Computed values

1. H2 adsorbed on Ir(100): detailed balance with unit sticking on rev-vdW-DF2 (remark: this method missed its lab check on binding energies; some starts fell apart, so it may be short-lived) lg(k_des/s⁻¹) at T = 200 °C 11.7, lg(k_des/s⁻¹) at T = 300 °C 11.6, lg(k_des/s⁻¹) at T = 400 °C 11.6